[r2SCAN+rVV10] N adsorbed on clean Si(100)-p(2×2) with tilted dimers, 6.8 atoms/nm², 1.18 nm² cell (remark: a rebuilt layer, which a real surface needn't reach; from a provisional projection): average N–Si ICOHP of added N bonded to 3 Si = -7.43 eV, average covalent bond order ICOBI between N and Si for newly added N bonded to 3 Si = 0.80
[r2SCAN-D4/SMD//B3LYP-D4 with no outer waters] aqueous ligand exchange [Mn(H2O)6]³⁺ + C2O4²⁻ → [Mn(C2O4)(H2O)4]⁺ + 2 H2O, ligand, in any protonation state: oxalate (remark: the same calculation in ωB97M-V/SMD missed its lab check; the method's mean absolute error on like measurements is 10.1 log units): log K for binding at 25 °C = 35.0
[DFT-r2SCAN] orthorhombic antipolar ZrO2 (space group No. 61, Pbca) containing barium on 6.25% and molybdenum on 6.25% of its cation sites, stress-free, one quasi-random Zr28Ba2Mo2O64 cell (remark: not checked against measurements): calculated E_gap (counting any defect levels) = 1.81 eV
[r2SCAN+rVV10] hydrogenated amorphous silicon, with 10% H (modelled as H12Si108), reaction Si-H + H2S → Si-SH + H2 of one molecule with one Si-H bond, at one 1.49 Å bond picked as typical, with the attacked Si bonded to 1 H and 3 Si, and the leaving H to 1 Si, with the molecule beside it, before it reacts (remark: a learned potential made the glass; other bonds change too): Bader effective charge of the Si being attacked = 0.50 e, net atomic charge of the leaving H from Bader analysis = -0.61 e, partial charge (Bader) on the molecule's S = -0.18 e, Bader charge of the transferred hydrogen = 0.08 e
[HSE06 on r2SCAN geometries] amorphous InGaO_x (In/Ga = 1/5), In atom (bonded to 5 O at 2.09 to 2.20 Å), defect-free, quenched sample 8 (remark: such values missed their lab check, which had only other elements; a learned potential made the glass; the sign means little, as η is near 1): quadrupole coupling constant C_Q of ¹¹⁵In = 257 MHz
[binary-encounter-Bethe (BEB) theory on G0W0 levels//ωB97X-D3(BJ)] gaseous ZnMe(NCO), name: (isocyanato)(methyl)zinc (remark: this method missed its lab check): peak electron-impact TICS = 10.6 Å²
[PBEsol on r2SCAN geometries] OH-terminated a-Al2O3, reconstructed, then dosed with HF at 3.6 nm⁻², recoil ejection of AlF from the surface, kick along the outward normal to the group AlF as a whole with ligands that it shared with its neighbours, which has 5 Al-O and 1 F-Al bonds to the surface and whose Al lies 3.63 Å below the highest atom, 1.11 nm² cell at 0 K (remark: not checked against measurements; a learned potential made the glass): unrelaxed removal energy of neutral AlF (all atoms fixed) = 13.32 eV
[rev-vdW-DF2//r2SCAN+rVV10] bare GaSb(110), etch step *SbH + HF(g) → F (on 1 Ga) + *SbH-H (HF splitting its H-F bond; once the site has reacted with 1 HF), 1.58 nm² cell (remark: not checked against measurements): pre-reaction adsorption energy (negative = favorable) = -0.64 eV, energy change on forming the product from the separated reactants = -0.05 eV, energy of the same dissociation from the separated reactants to its lowest product found, which may be bonded otherwise than in the equation = -0.36 eV
[r2SCAN+rVV10 with HSE06 band edges] Al4Sb3As (space group P-43m), Na on Al's site, an ordered alloy (remark: such peaks were too low in GaN): luminescence band maximum for radiative capture of a hole by the defect with charge -2 = 0.60 eV
[DFT-r2SCAN] β-Ga2O3, sulfur-sulfur pair (S_O–S_O), in its lowest form at each charge (remark: not checked against measurements): charge-state +2 relaxation volume, Fermi level pinned to the valence band edge = 19.4 Å³, relaxation volume at charge +2, Fermi level at the bottom of the conduction band = 33.8 Å³, dΔE_f/dε for (001) in-plane biaxial strain (positive in tension), q = +2, εF = 0 at the VBM = -181 meV/%, ∂E_form/∂ε for [100] uniaxial loading with free lateral relaxation, tensile strain positive, charge +2, Fermi energy at the VBM = 6 meV/%
[r2SCAN on HSE06 geometries] monoclinic ZrO2, hydrogen-scandium pair (H_i–Sc_Zr), charge +1, spin 1/2, about C1 symmetry, nucleus: Zr with 7 O at 2.02 to 2.29 Å, 2.18 Å from the atom with the most spin (remark: a lower, rearranged state exists; the isotropic part lacks core polarization; in a test radical the isotropic part was over 25% off the all-electron value): axial hyperfine parameter b of ⁹¹Zr (defined by A∥ = a + 2b) = 0.43 MHz
[ωB97M-V/SMD//B3LYP-D4] first transition state in the aqueous cleavage of the Si-O bond of Si(NH2)3-OSiH3 (a cluster model of silicon oxynitride) by water (helped by NH3), 3 further explicit waters, etchant at 1 mol/L, associative path; at this point: Si-O forms and H transfer: Wiberg bond index of the Si–O bond to the leaving group = 0.57, net atomic charge of the silicon centre from intrinsic atomic orbitals = 1.74 e, IAO partial charge of the leaving oxygen atom = -1.04 e, Wiberg index for the partially formed Si-O bond = 0.37
[DD-r2SCAN] MgO, scandium-gallium pair (Sc_Mg–Ga_Mg), in its lowest form at each charge (remark: not checked against measurements): lowest eigenvalue of the elastic dipole tensor in charge state 0 (positive for lattice expansion) = 10.9 eV, P2 (q = 0), elastic dipole tensor eigenvalue with P1 ≤ P2 ≤ P3 (positive for expansion) = 16.2 eV, maximum eigenvalue of the elastic dipole tensor Pij for q = 0 (positive = expansive) = 22.1 eV
[DFT-r2SCAN] C diffusion along the (21-31) twin boundary in hcp Ru (remark: this method missed its lab check): segregation energy relative to the most stable site in bulk Ru (negative = favourable) = -1.44 eV
[optB88-vdW//rev-vdW-DF2] dmap (1-dimethylamino-2-propoxide) elimination step Al(dmap)Cl2* → AlCl2* + dmap* on Al-terminated Ni2Al3(10-11), dmap: 1-dimethylamino-2-propoxide (remark: this method puts whole depositions too far uphill): ΔE_rxn (species adsorbed separately) = 0.08 eV
[r2SCAN+rVV10] one F atom on suspended graphene containing a double vacancy with its 4 rim C atoms replaced by N, where it lands (remark: the spin state depends on the k-mesh): total spin magnetic moment = 1 μ_B
[HISS] regular Si-Si bond with an added N atom near the SiO2/Si(001) interface, 0.2 Å into the amorphous SiO2 from interface 2 (remark: one site in one model; the defect moves or rebonds away from this site; not checked against measurements): N binding energy with respect to the isolated atom, Fermi energy at the valence-band edge of Si (positive if binding is favourable) = 5.80 eV, binding energy relative to an isolated N atom with the Fermi level at Si midgap (positive = bound) = 5.10 eV
[HSE06 on r2SCAN geometries] amorphous InZnO_x (In/Zn = 5/1), In atom (bonded to 5 O; 3.96 Å from the defect) at an O vacancy (charge 0; the missing O was bonded to 3 In and 1 Zn; nearest metals In at 2.1 Å, Zn at 2.1 Å, In at 2.1 Å, In at 2.4 Å and In at 3.8 Å) (remark: such values missed their lab check, which had only other elements; a learned potential made the glass; it may ionize in a larger cell): quadrupole coupling constant C_Q of ¹¹⁵In = -217 MHz
[PBEsol ΔSCF on r2SCAN+rVV10 geometries] amorphous SiO2 with a surface OH density of 4.1 nm⁻², C atom (in C3H9HfNO; bonded to 3 H and N) of the adsorbed product of the step (O)2Hf(NEtMe)2* + H2O → (O)2Hf(NEtMe)(OH)* + HNEtMe (earlier: Hf(NEtMe)4 binds at O-H and loses NEtMe as HNEtMe, then the grafted group loses NEtMe as HNEtMe to another O-H), coverage 0.69 per nm² (remark: not checked against measurements; one small patch, and a learned potential made the glass; the surface is metastable, as it has a lower form; the product may have lower forms): C 1s binding-energy shift relative to gas-phase Hf(NEtMe)4 (C bonded to 3 H and N), averaged over 4 atoms of this kind = 0.12 eV
[LAK with a full core hole on r2SCAN geometries] amorphous In-Ga-Zn-O (In:Ga:Zn = 2:1:3), O atom (of a hydroxyl; neighbours In at 2.12 Å (which has 5 O), Zn at 2.24 Å (5 O), In at 2.28 Å (6 O); H at 1.009 Å; 1.01 Å from the defect) at interstitial H (charge +1; as a hydroxyl; nearest metals Zn at 2.5 Å, In at 2.7 Å, In at 2.7 Å, In at 2.7 Å and Zn at 2.9 Å) (remark: such values missed their lab check; a learned potential made the glass; includes a lasting rearrangement of the glass): O K-edge NEXAFS onset shift referenced to the same atom without the defect = 1.84 eV, centre-of-gravity shift of the O K-edge absorption spectrum with respect to the same atom in the defect-free cell = 1.26 eV
[r2SCAN ΔSCF] amorphous GaZnO_x (Ga/Zn = 1/1), O atom (of a hydroxyl; neighbours Zn at 1.92 Å (which has 3 O), Zn at 1.96 Å (4 O), Zn at 2.38 Å (6 O); H at 0.977 Å; 0.98 Å from the defect) at interstitial H (charge -1; as a hydroxyl; nearest metals Zn at 2.4 Å, Zn at 2.5 Å, Ga at 2.6 Å, Ga at 2.7 Å and Zn at 2.7 Å) (remark: a learned potential made the glass; metals trap two of the electrons; includes a lasting rearrangement of the glass; without the cell's charged background, about 0.2 eV higher per unit of positive charge): O 1s core-level binding energy shift relative to the O average in the defect-free film = 0.14 eV
[LAK on r2SCAN geometries] reduced-density amorphous InGaZnO4 (ρ = 5.24 g cm⁻³), Ga atom (bonded to 4 O; 2.79 Å from the defect) at an O vacancy with one H 2.5 Å away (charge -1; as H on metal; the missing O was bonded to 2 In and 2 Zn; the metals nearest to the vacant site are In at 1.7 Å, Zn at 1.8 Å, In at 2.1 Å, Zn at 2.3 Å and Ga at 3.4 Å) (remark: such values missed their lab check; a learned potential made the glass; it may ionize in a larger cell; metals trap two of the electrons, and in HSE06 such forms are almost never as stable as charge +1): ⁷¹Ga quadrupolar coupling constant C_Q = 15.3 MHz
[transition-state theory on RPBE//r2SCAN+rVV10] clean Ge(001)-2×1, reaction H2S(g) → SH* + H* (dissociative adsorption) at the two atoms of one dimer (bare Ge and bare Ge), 2.56 nm² cell (remark: r2SCAN+rVV10 missed its lab check on barriers): log10 of the reaction rate per free site in s⁻¹ from the gas at 1 Torr and 300 °C = 0.9, log10 of the reaction rate per free site in s⁻¹ from the gas at 1 Torr and 400 °C = 1.1, log10 of the reaction rate per free site in s⁻¹ from the gas at 1 Torr and 500 °C = 1.2, log10(k/s⁻¹) from the adsorbed state at 300 °C = 9.5, log10(k/s⁻¹) from the adsorbed state at 400 °C = 9.9
[harmonic transition-state theory on rev-vdW-DF2] reaction SiHCl3* → SiHCl2* + Cl* on Si-terminated MnP-type RhSi(011) (axes b < a < c) precovered with 3.8 CH2CHCH2 per nm², 1.58 nm² cell (remark: this method missed its lab check on clean surfaces' barriers; the layer has a lower arrangement that the search missed; the layer rearranges into a higher form than its reference, and a lower one may exist; the saddle is mainly another motion than the bond's breaking; may be too fast, as any rise to the separated fragments isn't counted; further bonds break past the saddle): log10 of the forward rate coefficient in s⁻¹ at 200 °C = 5.7, log10 of the forward rate coefficient in s⁻¹ at 300 °C = 6.8, log10 of the forward rate coefficient in s⁻¹ at 400 °C = 7.5